reaction NiCp2* + H* → Ni(Cp)* + CpH* on Ni(111) / r²SCAN+rVV10//rev-vdW-DF2 (remark: this method puts whole depositions too far uphill) / reaction energy relative to isolated adsorbed species, without coadsorbate interactions: -1.06 eV
hydroxylated (-111) surface of monoclinic HfO2, bearing 2.3 terminal and 2.3 bridging OH groups per square nanometre, reaction O-H* + O-Sn(NMe2)3* → (O)2Sn(NMe2)2* + HNMe2 (later ligand exchange; following O-H* + Sn(NMe2)4 → O-Sn(NMe2)3* + HNMe2; the grafted Sn is bonded to two O of the surface), 1.31 nm² surface cell / r²SCAN+rVV10 (remark: not checked against measurements) / overall reaction energy to separated products, best site found: 1.68 eV / energy change of reaction up to the adsorbed products: 0.73 eV
elementary step CCHCHCHCO* + * → CCHCHCHC* + O* on Rh(100) / optB88-vdW//rev-vdW-DF2 (remark: not checked against measurements) / reaction energy relative to isolated adsorbed species, without coadsorbate interactions: -0.08 eV
reaction Al(CH3)2(Cp)* → Al(CH3)2* + (Cp)* on Al-terminated Ni2Al3(10-11) / r²SCAN+rVV10//rev-vdW-DF2 (remark: this method puts whole depositions too far uphill; an adsorbate's ring lies on the surface, and has nearly left its metal) / reaction energy relative to isolated adsorbed species, without coadsorbate interactions: -0.55 eV
SiBrCH3* fragmentation step giving CH3* + SiBr* on an Mo(110) slab / optB88-vdW//rev-vdW-DF2 (remark: not checked against measurements) / reaction energy relative to isolated adsorbed species, without coadsorbate interactions: -0.76 eV
reaction cyclo[CH2CHCHCHCHCH]* → C6H6* + H* on Si/Ti-terminated Ti5Si3(0001) / optB88-vdW//rev-vdW-DF2 (remark: not checked against measurements; the program warned about an electronic state) / reaction energy relative to isolated adsorbed species, without coadsorbate interactions: -1.30 eV
reaction HI* → H* + I* on Si-terminated IrSi(011) (axes b < a < c) precovered with 8.9 I per nm², surface cell area 1.57 nm² / r²SCAN+rVV10//rev-vdW-DF2 (remark: not checked against measurements; the layer rearranges into a higher form than its reference, and a lower one may exist) / reaction energy relative to isolated adsorbed species, without coadsorbate interactions: -0.15 eV
CH3OH* → CH3O* + H* on Cp-precovered Ru(0001) (1.9 Cp/nm²), surface cell area 1.59 nm² / RPBE//rev-vdW-DF2 (remark: not checked against measurements) / reaction energy relative to isolated adsorbed species, without coadsorbate interactions: -0.49 eV
hydroxylated hexagonal La2O3(0001) at a coverage of 10.0 OH per nm², reaction OH* + aniline → NHPh* + H2O (surface group's replacement), 1.20 nm² surface cell / rev-vdW-DF2//r²SCAN+rVV10 (remark: not checked against measurements; the product isn't quite the equation's) / E(separated products) − E(separated reactants): 0.61 eV / reaction energy ΔE, separated reactants → adsorbed products (before desorption): -0.10 eV / product desorption energy: 0.72 eV
amorphous SiC:H dielectric whose H atomic fraction is 42% (represented by Si40C44H60), reaction Si-Si + HBr → Si-Br + H-Si of one molecule with one Si-Si bond, local environment of one typical 2.39 Å bond: 1 H, 2 C and 1 Si around the attacked Si, 2 C and 2 Si around the departing Si, with angles of 95°, 115° and 130° to the bond at the latter / rev-vdW-DF2 on r²SCAN+rVV10 geometries (remark: the same calculation in r2SCAN+rVV10 missed its lab check on reaction energies; the glass is a bond-switching model) / reaction energy relative to the gas-phase molecule and the pristine glass (negative = exothermic): 1.23 eV
otherwise H-covered Si(110), reaction Ga(CH3)2* + H* → GaCH3* + CH4(g) (elimination from an adsorbed fragment; the group's CH3 leaves with the other site's H, and its Ga atom bonds to that site) at two bonded surface atoms (Si-Ga(CH3)2 and Si-H), 1.25 nm² cell / RPBE//r²SCAN+rVV10 (remark: not checked against measurements) / reaction energy to the separated products: 0.50 eV / E_adsorbed products − E_reactants, before desorption: 0.65 eV / gaseous product desorption energy: -0.15 eV
elementary step SiIN(CH3)2* → N(CH3)2* + SiI* over Si/Ti-terminated C54-TiSi2(131) with lattice axes ordered a < b < c / r²SCAN+rVV10//rev-vdW-DF2 (remark: not checked against measurements; a bond is so stretched that an adsorbate may be little more than its pieces) / reaction energy relative to isolated adsorbed species, without coadsorbate interactions: 0.35 eV
conversion of adsorbed NH2 and adsorbed oxygen into adsorbed NH and adsorbed OH on Al/Ru-terminated RuAl(110) / r²SCAN+rVV10//rev-vdW-DF2 (remark: not checked against measurements; the slab's lower magnetic state isn't used) / reaction energy relative to isolated adsorbed species, without coadsorbate interactions: 0.10 eV
porous organosilicate glass (SiCOH) with two methyl groups to three Si (modelled as Si27C18O45H54), reaction Si-CH3 + HBr → Si-Br + CH4 of one molecule with one Si-CH3 bond, at one 1.84 Å bond picked as typical, with the attacked Si bonded to 3 O and 1 C, and the leaving C to 3 H and 1 Si at angles of 110°, 111° and 112° to the bond / PBE0-D3(BJ) on r²SCAN+rVV10 geometries (remark: the same calculation in r2SCAN+rVV10 missed its lab check on reaction energies; the glass is a bond-switching model) / E(reacted glass) + E(gas-phase by-product) − E(pristine glass) − E(gas-phase reactant): -1.01 eV
reaction Ir(EtCp)(cod)* + O* → Ir(EtCp)* + cyclo[CH(O)CH2CH2CHCHCH2CH2CH]* on Ir(100), cod: 1,5-cyclooctadiene / rev-vdW-DF2 (remark: this method puts whole depositions too far uphill) / reaction energy relative to isolated adsorbed species, without coadsorbate interactions: -2.94 eV
hydrogen-free a-SiOC containing 9 at.% carbon (Si42C10O64 cell), reaction Si-O + HBr → Si-Br + H-O of one molecule with one Si-O bond, one bond chosen as representative, 1.67 Å long, coordination 3 O + 1 C at the attacked Si and 2 Si at the leaving O, angle at that O 131° / PBE0-D3(BJ) on r²SCAN+rVV10 geometries (remark: the same calculation in r2SCAN+rVV10 missed its lab check on reaction energies; the glass is a bond-switching model) / reaction energy relative to the gas-phase molecule and the pristine glass (negative = exothermic): 0.69 eV
NH3_ads + I_ads → NH2_ads + HI_ads on the ScSi(010) surface (axes c < a < b) terminated by both Sc and Si / optB88-vdW//rev-vdW-DF2 (remark: not checked against measurements) / reaction energy relative to isolated adsorbed species, without coadsorbate interactions: 1.66 eV
(10-14)-oriented NiCl2 surface, ligand transfer Cl* + Sn(acac)2 → acac* + SnCl(acac), which hands acac to a top Ni atom (originally bonded to 5 Cl), 1.44 nm² surface cell / ωB97M-V//r²SCAN+rVV10 (remark: not checked against measurements) / energy of reaction between the separated reactants and the separated products: -0.34 eV
SiH4* + I* -> SiH3* + HI* step on the Si-terminated Mo5Si3(110) slab / r²SCAN+rVV10//rev-vdW-DF2 (remark: not checked against measurements) / reaction energy relative to isolated adsorbed species, without coadsorbate interactions: 1.35 eV
2×1-reconstructed Si(001) with rebonded SB steps, otherwise H-terminated, reaction Br* + H* → HBr(g) (recombinative desorption) at the two atoms of the upper terrace's last dimer (Si-Br and Ge-H), 4.73 nm² surface cell / HSE06-D3(BJ)//r²SCAN+rVV10 with a CCSD(T) cluster correction (remark: not checked against measurements) / ΔE_rxn (separated products): 2.67 eV
the reaction N2* → 2 N* on Al-terminated D023-ZrAl3(110) / optB88-vdW//rev-vdW-DF2 (remark: not checked against measurements) / reaction energy relative to isolated adsorbed species, without coadsorbate interactions: -2.22 eV
SiN:H (Si-rich, amorphous, H content 13 at.%, model Si52N56H16), reaction Si-Si + H2 → Si-H + H-Si of one molecule with one Si-Si bond, avg. over 3 typical bond sites / PBE0-D3(BJ) on r²SCAN+rVV10 geometries (remark: the same calculation in r2SCAN+rVV10 missed its lab check on reaction energies; the glass is a bond-switching model) / reaction energy relative to the gas-phase molecule and the pristine glass (negative = exothermic): 0.02 eV
surface reaction SiCl3N(CH3)2(a) → SiCl2N(CH3)2(a) + Cl(a) on the Si termination of HfSi(210) (unit cell axes b < c < a) / r²SCAN+rVV10//rev-vdW-DF2 (remark: not checked against measurements) / reaction energy relative to isolated adsorbed species, without coadsorbate interactions: -1.88 eV
MgF2(110), ligand transfer F* + SiCl(CH3)3 → Cl* + SiF(CH3)3, which hands Cl to a top Mg atom (originally bonded to 5 F), 1.58 nm² cell / RPBE//r²SCAN+rVV10 (remark: not checked against measurements; the ligand ends on another atom) / ΔE from the most strongly bound state found to the isolated products: 0.34 eV
non-crystalline Nb2O5, reaction Nb-O + H2 → Nb-H + H-O of one molecule with one Nb-O bond, for one representative 2 Å Nb–O bond, attacked Nb coordinated by 6 O, leaving O by 2 Nb, Nb–O–Nb angle 163° / r²SCAN on r²SCAN+rVV10 geometries (remark: the same calculation in r2SCAN+rVV10 missed its lab check on reaction energies; a learned potential made the glass; other bonds change too; the search is unsure in glasses with a metal; reducing the cations instead may be far more favourable; the attacked bond doesn't fully break) / reaction energy relative to the gas-phase molecule and the pristine glass (negative = exothermic): 1.28 eV
non-crystalline TeO2, reaction Te-O + HF → Te-F + H-O of one molecule with one Te-O bond, lowest identified by screening such bonds / r²SCAN+rVV10 (remark: this method missed its lab check on reaction energies; a learned potential made the glass; the attacked bond doesn't fully break) / reaction energy relative to the gas-phase molecule and the pristine glass (negative = exothermic): -1.18 eV
the reaction Co(PF3)4* → Co(PF3)3* + PF3* on Co/Si-terminated CoSi2(110) / r²SCAN+rVV10//rev-vdW-DF2 (remark: this method puts whole depositions too far uphill) / reaction energy relative to isolated adsorbed species, without coadsorbate interactions: -3.31 eV
acac_ad + HCOOH_ad → Hacac_ad + HCOO_ad on the (111) surface of Pt, Hacac: acetylacetone (enol), acac: acetylacetonate / r²SCAN+rVV10//rev-vdW-DF2 (remark: not checked against measurements) / reaction energy relative to isolated adsorbed species, without coadsorbate interactions: -0.48 eV
(01-12)-oriented InF3 surface, ligand transfer F* + Zn(CH3)2 → CH3* + ZnF(CH3), which hands CH3 to a top In atom (originally bonded to 6 F), 1.17 nm² surface cell / r²SCAN+rVV10 (remark: not checked against measurements; the product has a lower form) / energy of reaction between the separated reactants and the separated products: 0.96 eV / E_des of the gaseous product: 2.35 eV
splitting of Hf(NH2)F* into HfF* + NH2* on the mixed hafnium/nitrogen-terminated HfN(100) surface / r²SCAN+rVV10//rev-vdW-DF2 (remark: this method puts whole depositions too far uphill) / reaction energy relative to isolated adsorbed species, without coadsorbate interactions: 1.36 eV
Pd(111) with its terrace covered by 1.0 Br per nm², etch step *Pd + *Br → PdBr(g) (the Pd is an adatom, and takes Br from the terrace), 1.05 nm² surface cell / r²SCAN+rVV10 (remark: not checked against measurements; r2SCAN+rVV10's magnetism here may be an artefact) / ΔE to the adsorbed final state, prior to desorption: 0.01 eV
non-crystalline CaMgSi2O6, reaction Si-O + NH3 → Si-NH2 + H-O of one molecule with one Si-O bond, avg. over 3 typical bond sites / r²SCAN+rVV10 (remark: this method missed its lab check on reaction energies; a learned potential made the glass; the search is unsure in glasses with a metal; at some sites it includes a lasting rearrangement of the glass) / reaction energy relative to the gas-phase molecule and the pristine glass (negative = exothermic): 1.04 eV